DFT results

Si dangling bond (backed by three Si) with added Cl near the interface of nitrided SiO2 on Si(001), in the silicon, 1.4 Å away from interface 1
functional: HSE
remark: one site in one model; the site was built around H, so may be tight; a lower structure may be missing; not checked against measurements
passivation reaction energy referenced to molecular Cl2 (E_F at Si mid-gap, negative = exothermic): -2.48 eV
HCl passivation energy E_pass with 1/2 H2 evolved (E_F = E_v + E_g/2 of Si, exothermic if negative): -1.50 eV

Si dangling bond (backed by two N and one O) with added Cl near the interface of Si4O5N2 on Si(001), depth in a-Si4O5N2 = 1.9 Å, relative to interface 1
functional: HSE
remark: one site in one model; the site was built around H, so may be tight; a lower structure may be missing; not checked against measurements
passivation reaction energy referenced to molecular Cl2 (E_F at Si mid-gap, negative = exothermic): -2.48 eV
HCl passivation energy E_pass with 1/2 H2 evolved (E_F = E_v + E_g/2 of Si, exothermic if negative): -1.50 eV

missing O atom with Cl added, near the boundary of amorphous SiO2 on amorphous InGaZnO4, depth in a-InGaZnO4 = 0.8 Å, relative to interface 1
functional: HSE
remark: one site in one model; a lower structure may be missing; not checked against measurements
passivation reaction energy referenced to Cl2 molecules, with the Fermi level at mid-gap of amorphous InGaZnO4 (negative = exothermic): -0.57 eV
passivation reaction energy with HCl as source and 1/2 H2 as by-product, E_F at mid-gap of amorphous InGaZnO4 (negative if exothermic): 0.41 eV

an O vacancy with added Cl near the interface of amorphous Al2O3 on amorphous InGaZnO4, 2.0 Å into the amorphous Al2O3 from interface 1
functional: HSE
remark: one site in one model; a lower structure may be missing; not checked against measurements
passivation reaction energy referenced to Cl2 molecules, with the Fermi level at mid-gap of amorphous InGaZnO4 (negative = exothermic): -0.58 eV
passivation reaction energy with HCl as source and 1/2 H2 as by-product, E_F at mid-gap of amorphous InGaZnO4 (negative if exothermic): 0.40 eV

a Si dangling bond (backed by three O) with added Cl near the interface of SiO2 on Si0.75Ge0.25(110) strained to Si, 4.3 Å into the amorphous SiO2 from interface 2
functional: HISS
remark: one site in one model; the site was built around H, so may be tight; a lower structure may be missing; not checked against measurements
energy change upon passivation, with atoms supplied by or released as Cl2 molecules and the Fermi energy at the center of the Si0.75Ge0.25 bandgap (negative when exothermic): -3.35 eV
passivation reaction energy (negative if exothermic) from HCl, releasing 1/2 H2 (Fermi level at mid-gap of Si0.75Ge0.25): -2.33 eV

an O vacancy with added Cl near the interface of amorphous HfO2 on amorphous In2O3, 2.0 Å into the amorphous HfO2 from interface 1
functional: HISS
remark: one site in one model; a lower structure may be missing; includes a wider rearrangement of the stack; not checked against measurements
passivation reaction energy referenced to Cl2 molecules, with the Fermi level at mid-gap of amorphous In2O3 (negative = exothermic): -0.33 eV
passivation reaction energy with HCl as source and 1/2 H2 as by-product, E_F at mid-gap of amorphous In2O3 (negative if exothermic): 0.69 eV

As dangling bond (backed by one Al, one Ga and one In) with added Cl near the interface of Al2O3 on As-terminated In0.5Ga0.5As(001), 0.8 Å inside In0.5Ga0.5As from interface 2, where its bottom As-terminated (001) surface meets Al2O3
functional: r²SCAN
remark: one site in one model; the defect moves or rebonds away from this site; the site was built around H, so may be tight; a lower structure may be missing; the passivant doesn't stay bonded at the defect; includes a wider rearrangement of the stack; not checked against measurements
energy change upon passivation, with atoms supplied by or released as Cl2 molecules and the Fermi energy at the center of the In0.5Ga0.5As bandgap (negative when exothermic): -1.70 eV
passivation reaction energy (negative if exothermic) from HCl, releasing 1/2 H2 (Fermi level at mid-gap of In0.5Ga0.5As): -0.73 eV

Si dangling-bond site (backing atoms Si, Si, O) with incorporated chlorine in the vicinity of the interface of HfO2 with (001)-oriented Si, depth 0.5 Å in the Si, upper (001) face against HfO2, interface 1
functional: r²SCAN
remark: one site in one model; the site was built around H, so may be tight; a lower structure may be missing; the passivant also bonds to other atoms; not checked against measurements
passivation reaction energy referenced to molecular Cl2 (E_F at Si mid-gap, negative = exothermic): -2.67 eV
HCl passivation energy E_pass with 1/2 H2 evolved (E_F = E_v + E_g/2 of Si, exothermic if negative): -1.70 eV

Si dangling bond (backed by two Ge and one Si) with added Cl near the interface of HfO2/SiO2 on Si0.75Ge0.25(001) strained to Si, 0.6 Å deep in Si0.75Ge0.25 from interface 4, the bottom (001) face of Si0.75Ge0.25 in contact with SiO2
functional: r²SCAN
remark: one site in one model; the site was built around H, so may be tight; a lower structure may be missing; not checked against measurements
energy change upon passivation, with atoms supplied by or released as Cl2 molecules and the Fermi energy at the center of the Si0.75Ge0.25 bandgap (negative when exothermic): -1.93 eV
passivation reaction energy (negative if exothermic) from HCl, releasing 1/2 H2 (Fermi level at mid-gap of Si0.75Ge0.25): -0.96 eV

Si dangling bond (backed by two O and one Ge) with added Cl near the interface of SiO2 on Ge(001), depth in a-SiO2 = 1.1 Å, relative to interface 2
functional: r²SCAN
remark: one site in one model; the site was built around H, so may be tight; a lower structure may be missing; not checked against measurements
passivation reaction energy referenced to molecular Cl2 (E_F at Ge mid-gap, negative = exothermic): -2.28 eV
HCl passivation energy E_pass with 1/2 H2 evolved (E_F = E_v + E_g/2 of Ge, exothermic if negative): -1.31 eV

C dangling bond (backed by three C, a C on a Si site of the top layer) with added Cl near the interface of SiO2 on the polar faces of 4H-SiC (model 4), 1.1 Å from the SiO2/4H-SiC(0001) Si-face interface (interface 1), on the 4H-SiC side
functional: HISS
remark: one site in one model; the site was built around H, so may be tight; a lower structure may be missing; not checked against measurements
passivation reaction energy referenced to Cl2 molecules, with the Fermi level at midgap of 4H-SiC (negative = exothermic): -1.21 eV
passivation reaction energy (negative if exothermic) from HCl, releasing 1/2 H2 (Fermi level at mid-gap of 4H-SiC): -0.20 eV